{"formula": "SrZn3Al2", "sg": "Cmcm", "xc": "DFT (r2SCAN)", "Zn–Zn nearest-neighbor distance [Å]": 2.50, "minimum zinc–aluminum bond distance d_min [Å]": 2.56, "minimum strontium–zinc bond distance d_min [Å]": 3.29}
{"formula": "Rb2NaGaCl6", "sg": "P-3m1, No. 164", "xc": "r2SCAN+rVV10", "minimum gallium–chlorine bond distance d_min [Å]": 2.38, "minimum sodium–chlorine bond distance d_min [Å]": 2.69, "minimum rubidium–chlorine bond distance d_min [Å]": 3.42}
{"formula": "Li2NbVOs2Ge2", "sg": "P-4m2, No. 115", "xc": "DFT (r2SCAN)", "minimum lithium–germanium bond distance d_min [Å]": 2.56, "minimum lithium–vanadium bond distance d_min [Å]": 2.56, "minimum osmium–germanium bond distance d_min [Å]": 2.59, "minimum vanadium–osmium bond distance d_min [Å]": 2.59, "minimum niobium–osmium bond distance d_min [Å]": 2.64}
{"formula": "Ba2Ca5", "sg": "R-3m, No. 166", "xc": "DFT (r2SCAN)", "Ca–Ca nearest-neighbor distance [Å]": 3.88, "minimum barium–calcium bond distance d_min [Å]": 3.91}
{"formula": "Fe2NiCu", "sg": "P4mm", "xc": "DFT (r2SCAN)", "Cu–Cu nearest-neighbor distance [Å]": 2.49, "Fe–Fe nearest-neighbor distance [Å]": 2.49, "Ni–Ni nearest-neighbor distance [Å]": 2.49}
{"formula": "Mg2Ga2Al3", "sg": "C2/m, No. 12", "xc": "DFT (r2SCAN)", "Ga–Ga nearest-neighbor distance [Å]": 2.50, "minimum gallium–aluminum bond distance d_min [Å]": 2.62, "minimum magnesium–gallium bond distance d_min [Å]": 2.72}
{"formula": "Y2CuGeBi", "sg": "P63/mmc, No. 194", "xc": "DFT (r2SCAN)", "minimum copper–germanium bond distance d_min [Å]": 2.46, "minimum yttrium–copper bond distance d_min [Å]": 3.10, "minimum yttrium–bismuth bond distance d_min [Å]": 3.11}
{"formula": "Ce2Fe12P7", "sg": "P-6, No. 174", "xc": "DFT (r2SCAN)", "minimum iron–phosphorus bond distance d_min [Å]": 2.16, "minimum cerium–phosphorus bond distance d_min [Å]": 2.88}
{"formula": "Fe2Rh3", "sg": "C2/m", "xc": "DFT (r2SCAN)", "minimum iron–rhodium bond distance d_min [Å]": 2.57}
{"formula": "Y2Ni2Sn", "sg": "Cmmm", "xc": "DFT (r2SCAN)", "Ni–Ni nearest-neighbor distance [Å]": 2.43, "minimum nickel–tin bond distance d_min [Å]": 2.75, "minimum yttrium–nickel bond distance d_min [Å]": 2.84}
{"formula": "BaIn3Sn2", "sg": "C2/m", "xc": "DFT (r2SCAN)", "In–In nearest-neighbor distance [Å]": 2.89, "Sn–Sn nearest-neighbor distance [Å]": 2.93, "minimum indium–tin bond distance d_min [Å]": 2.95, "minimum barium–tin bond distance d_min [Å]": 3.55}
{"formula": "Co2S3", "sg": "R-3, No. 148", "xc": "DFT (r2SCAN)", "minimum cobalt–sulfur bond distance d_min [Å]": 2.24}
{"formula": "C14H18N2O3S", "sg": "P-1, No. 2", "xc": "r2SCAN+rVV10", "minimum hydrogen–nitrogen bond distance d_min [Å]": 1.02, "minimum carbon–hydrogen bond distance d_min [Å]": 1.08, "minimum carbon–oxygen bond distance d_min [Å]": 1.22, "minimum carbon–nitrogen bond distance d_min [Å]": 1.35, "C–C nearest-neighbor distance [Å]": 1.38, "minimum carbon–sulfur bond distance d_min [Å]": 1.67}
{"formula": "YRhAl", "sg": "Pnma, No. 62", "xc": "DFT (r2SCAN)", "minimum rhodium–aluminum bond distance d_min [Å]": 2.57, "minimum yttrium–rhodium bond distance d_min [Å]": 2.86}
{"formula": "CsRb2K3F6", "sg": "C2/m, No. 12", "xc": "DFT (r2SCAN)", "minimum potassium–fluorine bond distance d_min [Å]": 2.63, "minimum rubidium–fluorine bond distance d_min [Å]": 2.80, "minimum cesium–fluorine bond distance d_min [Å]": 2.90}
{"formula": "K2Mo2O3(O2)4·4H2O", "sg": "P-1, No. 2", "xc": "DFT (r2SCAN)", "minimum oxygen–hydrogen bond distance d_min [Å]": 0.97, "O–O nearest-neighbor distance [Å]": 1.46, "minimum molybdenum–oxygen bond distance d_min [Å]": 1.70, "minimum potassium–oxygen bond distance d_min [Å]": 2.65}
{"formula": "Ba5AcS6", "sg": "C2/m, No. 12", "xc": "r2SCAN+rVV10", "minimum actinium–sulfur bond distance d_min [Å]": 3.05, "minimum barium–sulfur bond distance d_min [Å]": 3.16}
{"formula": "Pt2VGa", "sg": "P4/mmm, No. 123", "xc": "DFT (r2SCAN)", "minimum platinum–gallium bond distance d_min [Å]": 2.68, "minimum platinum–vanadium bond distance d_min [Å]": 2.76}
{"formula": "BaMg2Pd3", "sg": "P6/mmm, No. 191", "xc": "DFT (r2SCAN)", "minimum magnesium–palladium bond distance d_min [Å]": 2.68, "minimum barium–magnesium bond distance d_min [Å]": 3.41}
{"formula": "Cu3Ag", "sg": "Cmmm, No. 65", "xc": "DFT (r2SCAN)", "Cu–Cu nearest-neighbor distance [Å]": 2.38, "minimum copper–silver bond distance d_min [Å]": 2.65}
{"formula": "Ca3Pu2MoN6", "sg": "C2/m, No. 12", "xc": "DFT (r2SCAN)", "minimum molybdenum–nitrogen bond distance d_min [Å]": 2.15, "minimum plutonium–nitrogen bond distance d_min [Å]": 2.34, "minimum calcium–nitrogen bond distance d_min [Å]": 2.43}
{"formula": "YIr3B", "sg": "Pm-3m, No. 221", "xc": "DFT (r2SCAN)", "minimum iridium–boron bond distance d_min [Å]": 2.10, "minimum yttrium–iridium bond distance d_min [Å]": 2.97}
{"formula": "Fr2RuCl6", "sg": "Fm-3m, No. 225", "xc": "r2SCAN+rVV10", "minimum ruthenium–chlorine bond distance d_min [Å]": 2.34, "minimum francium–chlorine bond distance d_min [Å]": 3.64}
{"formula": "NaAgF5", "sg": "C2/c, No. 15", "xc": "DFT (r2SCAN)", "minimum silver–fluorine bond distance d_min [Å]": 1.90, "minimum sodium–fluorine bond distance d_min [Å]": 2.22}